Calculated properties

r2SCAN-D4//ωB97X-D3(BJ) gives the gas-phase protolysis Nb(N(CH3)2)5 + HCOOH → Nb(N(CH3)2)4(HCOO) + HN(CH3)2 (remark: the same calculation in ωB97M-V missed its lab check on transition metals' reaction enthalpies) a reaction enthalpy ΔH_r (298 K) of -102.2 kJ/mol. r2SCAN-D4//ωB97X-D3(BJ) gives Ru(cymene)(chd) + CH₃ → Ru(cyclo[C(CH(CH₂)(CH₃))CHCHC(CH₃)CHCH])(chd) + CH₄ in the gas phase (chd: 1,3-cyclohexadiene, cymene: p-cymene) (remark: the same calculation in ωB97M-V missed its lab check on transition metals' reaction enthalpies) a reaction enthalpy ΔH_r (298 K) of -18.1 kJ/mol. PBE0-D3(BJ)//ωB97X-D3(BJ) gives the gas-phase conversion of Zr(NH₂)₂Cl₂ to Zr(NH₂)₃Cl via protonolysis by NH₃ with release of HCl (remark: the same calculation in ωB97M-V missed its lab check on transition metals' reaction enthalpies) a reaction enthalpy ΔH_r (298 K) of 97.1 kJ/mol. r2SCAN-D4//ωB97X-D3(BJ) predicts that the gas-phase conversion of SiCl₄ to SiCl₃SCH₃ via protonolysis by CH₃SH with release of HCl has a reaction enthalpy ΔH_r (298 K) of 23.7 kJ/mol. PW6B95-D3(BJ)//ωB97X-D3(BJ) gives the gas-phase protolysis SiF(NH2)3 + NH3 → Si(NH2)4 + HF a reaction enthalpy ΔH_r (298 K) of 95.3 kJ/mol. CCSD(T)//ωB97X-D3(BJ) gives the gas-phase conversion of NiCl₂ to Ni(CH₃S)Cl via protonolysis by CH₃SH with release of HCl (remark: the same calculation in ωB97M-V missed its lab check on transition metals' reaction enthalpies; a large T1 diagnostic) a reaction enthalpy ΔH_r (298 K) of 36.2 kJ/mol. PW6B95-D3(BJ)//ωB97X-D3(BJ) gives the gas-phase protolysis Ni(acac)2 + HN(CH3)2 → Ni(N(CH3)2)(acac) + Hacac (Hacac: acetylacetone (enol), acac: acetylacetonate) (remark: the same calculation in ωB97M-V missed its lab check on transition metals' reaction enthalpies; a ground state's spin is unsure) a reaction enthalpy ΔH_r (298 K) of 109.3 kJ/mol. CCSD(T)//ωB97X-D3(BJ) gives the gas-phase abstraction Si(CH3)3(N(CH3)2) + NH2 → Si(CH2)(CH3)2(N(CH3)2) + NH3 a reaction enthalpy ΔH_r (298 K) of -25.5 kJ/mol. PBE0-D3(BJ)//ωB97X-D3(BJ) gives the gas-phase insertion reaction of GeH₂ with SiF₄ giving GeH₂FSiF₃ a reaction enthalpy ΔH_r (298 K) of -78.4 kJ/mol. PW6B95-D3(BJ)//ωB97X-D3(BJ) predicts that the gas-phase conversion of RuO(OH)F₃ to RuO(OH)₂F₂ via protonolysis by H₂O with release of HF (remark: the same calculation in ωB97M-V missed its lab check on transition metals' reaction enthalpies) has a reaction enthalpy ΔH_r (298 K) of -30.5 kJ/mol. r2SCAN-D4//ωB97X-D3(BJ) gives Ti(CH₃CH(CH₃)O)4 + SiH₄ → Ti(CH₃CH(CH₃)O)3(SiH₃) + CH₃CH(CH₃)OH (silylation, gas phase) (remark: not checked against measurements) a reaction enthalpy ΔH_r (298 K) of 144.5 kJ/mol. PW6B95-D3(BJ)//ωB97X-D3(BJ) predicts that the homogeneous gas reaction in which RhCl₃ oxidatively adds PH₃ to afford RhH(PH₂)Cl₃ (remark: the same calculation in ωB97M-V missed its lab check on transition metals' reaction enthalpies; a ground state's spin is unsure; a species has a lower, rearranged form; the bond is only partly broken in the product) has a reaction enthalpy ΔH_r (298 K) of -29.4 kJ/mol. PW6B95-D3(BJ)//ωB97X-D3(BJ) gives the metathesis reaction Ti(CH₃)₂Cl₂ + Al(CH₃)₃ → Ti(CH₃)₃Cl + Al(CH₃)₂Cl in the gas phase (remark: not checked against measurements) a reaction enthalpy ΔH_r (298 K) of 20.6 kJ/mol. ωB97M-V//ωB97X-D3(BJ) predicts that the gas-phase ligand exchange VOCl3 + Al(N(CH3)2)3 → VO(N(CH3)2)Cl2 + Al(N(CH3)2)2Cl (remark: not checked against measurements) has a reaction enthalpy ΔH_r (298 K) of -103.8 kJ/mol, a reaction free energy ΔG at 100 °C and 1 bar of -112.0 kJ/mol, a reaction free energy ΔG at 200 °C and 1 bar of -114.1 kJ/mol, a reaction free energy ΔG at 300 °C and 1 bar of -116.2 kJ/mol and a reaction free energy ΔG at 400 °C and 1 bar of -118.3 kJ/mol. ωB97M-V//ωB97X-D3(BJ) predicts that the metathesis reaction Al(CH₃)₂Cl + SiH(CH₃)₃ → AlH(CH₃)Cl + Si(CH₃)₄ in the gas phase (remark: not checked against measurements) has a reaction enthalpy ΔH_r (298 K) of 1.5 kJ/mol, a reaction free energy ΔG at 100 °C and 1 bar of 7.9 kJ/mol, a reaction free energy ΔG at 200 °C and 1 bar of 9.2 kJ/mol, a reaction free energy ΔG at 300 °C and 1 bar of 10.3 kJ/mol and a reaction free energy ΔG at 400 °C and 1 bar of 11.3 kJ/mol. ωB97M-V//ωB97X-D3(BJ) predicts that the gas-phase oxidative addition Ru(CO)3 + SiHCl3 → RuH(SiCl3)(CO)3 (remark: this method missed its lab check on transition metals' reaction enthalpies) has a reaction enthalpy ΔH_r (298 K) of -197.2 kJ/mol, a reaction free energy ΔG at 100 °C and 1 bar of -129.9 kJ/mol, a reaction free energy ΔG at 200 °C and 1 bar of -111.2 kJ/mol, a reaction free energy ΔG at 300 °C and 1 bar of -92.5 kJ/mol and a reaction free energy ΔG at 400 °C and 1 bar of -74.0 kJ/mol. PBE0-D3(BJ)//ωB97X-D3(BJ) predicts that the metathesis reaction ZrF₄ + SiH₂Cl₂ → ZrHF₃ + SiHCl₂F in the gas phase (remark: not checked against measurements) has a reaction enthalpy ΔH_r (298 K) of 79.7 kJ/mol. CCSD(T)//ωB97X-D3(BJ) predicts that the metathesis reaction TiH₂Cl₂ + AlH₃ → TiH₃Cl + AlH₂Cl in the gas phase (remark: not checked against measurements) has a reaction enthalpy ΔH_r (298 K) of 51.5 kJ/mol. CCSD(T)//ωB97X-D3(BJ) predicts that the metathesis reaction Ta(CH₃)₃Cl₂ + GeH₄ → TaH(CH₃)₂Cl₂ + GeH₃CH₃ in the gas phase (remark: not checked against measurements) has a reaction enthalpy ΔH_r (298 K) of 10.2 kJ/mol. ωB97M-V//ωB97X-D3(BJ) gives the gas-phase silylation YCp3 + SiH4 → Y(SiH3)Cp2 + CpH (remark: not checked against measurements) a reaction enthalpy ΔH_r (298 K) of 171.2 kJ/mol, a reaction free energy ΔG at 100 °C and 1 bar of 138.6 kJ/mol, a reaction free energy ΔG at 200 °C and 1 bar of 130.7 kJ/mol, a reaction free energy ΔG at 300 °C and 1 bar of 123.0 kJ/mol and a reaction free energy ΔG at 400 °C and 1 bar of 115.5 kJ/mol. CCSD(T)//ωB97X-D3(BJ) gives the gas-phase reaction BCl₃ + Si(CH₃)₃(N(CH₃)₂) → BCl₂N(CH₃)₂ + SiCl(CH₃)₃ (remark: not checked against measurements) a reaction enthalpy ΔH_r (298 K) of -122.9 kJ/mol. PW6B95-D3(BJ)//ωB97X-D3(BJ) predicts that the gas-phase reaction SnCl₂ + CH₃CH(CH₃)OH → Sn(CH₃CH(CH₃)O)Cl + HCl has a reaction enthalpy ΔH_r (298 K) of 50.7 kJ/mol. r2SCAN-D4//ωB97X-D3(BJ) predicts that Sn(N(CH₃)₂)4(g) + HCOOH(g) → Sn(N(CH₃)₂)3(HCOO)(g) + HN(CH₃)₂(g) has a reaction enthalpy ΔH_r (298 K) of -69.4 kJ/mol. PW6B95-D3(BJ)//ωB97X-D3(BJ) predicts that the gas-phase ligand exchange Ti(CH3)Cl3 + Al(C2H5)3 → Ti(C2H5)(CH3)Cl2 + Al(C2H5)2Cl (remark: not checked against measurements) has a reaction enthalpy ΔH_r (298 K) of -8.7 kJ/mol. ωB97M-V//ωB97X-D3(BJ) gives the gas-phase reaction of MoBr₄ with HN(CH₃)₂ to form Mo(N(CH₃)₂)Br₃ by proton transfer and HBr elimination (remark: this method missed its lab check on transition metals' reaction enthalpies) a reaction enthalpy ΔH_r (298 K) of 9.5 kJ/mol, a reaction free energy ΔG at 100 °C and 1 bar of 10.6 kJ/mol, a reaction free energy ΔG at 200 °C and 1 bar of 10.7 kJ/mol, a reaction free energy ΔG at 300 °C and 1 bar of 10.7 kJ/mol and a reaction free energy ΔG at 400 °C and 1 bar of 10.5 kJ/mol. r2SCAN-D4//ωB97X-D3(BJ) predicts that the metathesis reaction Ta(CH₃)₄Cl + Al(CH₃)₃ → Ta(CH₃)₅ + Al(CH₃)₂Cl in the gas phase (remark: not checked against measurements) has a reaction enthalpy ΔH_r (298 K) of 14.8 kJ/mol. r2SCAN-D4//ωB97X-D3(BJ) predicts that the reaction MoOF₄ + (CH₃)₃CNH₂ → MoO((CH₃)₃CNH)F₃ + HF in the gas phase (remark: the same calculation in ωB97M-V missed its lab check on transition metals' reaction enthalpies) has a reaction enthalpy ΔH_r (298 K) of 17.3 kJ/mol. PW6B95-D3(BJ)//ωB97X-D3(BJ) predicts that the gas-phase protolysis PtH(CH3)2Cp + H2 → PtH2(CH3)Cp + CH4 (remark: the same calculation in ωB97M-V missed its lab check on transition metals' reaction enthalpies) has a reaction enthalpy ΔH_r (298 K) of -78.4 kJ/mol. PW6B95-D3(BJ)//ωB97X-D3(BJ) (ωB97X-V for some structures) gives the gas-phase oxidative addition Ru(PhEt) + HF → RuH(PhEt)F (PhEt: ethylbenzene) (remark: the same calculation in ωB97M-V missed its lab check on transition metals' reaction enthalpies) a reaction enthalpy ΔH_r (298 K) of -163.7 kJ/mol. r2SCAN-D4//ωB97X-D3(BJ) predicts that the gas-phase abstraction WO2Cl2 + GeH3 → WO2Cl + GeH3Cl (remark: the same calculation in ωB97M-V missed its lab check on transition metals' reaction enthalpies; strong spin-orbit coupling is left out) has a reaction enthalpy ΔH_r (298 K) of 52.7 kJ/mol. ωB97M-V//ωB97X-D3(BJ) predicts that the gas-phase conversion of In(NH₂)₂F to In(NH₂)₃ via protonolysis by NH₃ with release of HF has a reaction enthalpy ΔH_r (298 K) of 61.9 kJ/mol, a reaction free energy ΔG at 100 °C and 1 bar of 65.6 kJ/mol, a reaction free energy ΔG at 200 °C and 1 bar of 66.1 kJ/mol, a reaction free energy ΔG at 300 °C and 1 bar of 66.4 kJ/mol and a reaction free energy ΔG at 400 °C and 1 bar of 66.5 kJ/mol. PBE0-D3(BJ)//ωB97X-D3(BJ) predicts that the gas-phase protolysis MoF5 + N2H4 → Mo(NH2NH)F4 + HF (remark: the same calculation in ωB97M-V missed its lab check on transition metals' reaction enthalpies) has a reaction enthalpy ΔH_r (298 K) of -46.6 kJ/mol.